Computed values

| formula | symmetry | method | volume [Å³/atom] |
|---|---|---|---|
| cubic Sc₂MgRu | Fm3̄m | r2SCAN meta-GGA | 18.7 |